DFT results

Task: estimate the r2SCAN+rVV10 result for Ba2Sr5Sb3O2 (I4/mmm, #139).
Answer: on-site magnetic moment m_Ba 0.07 μB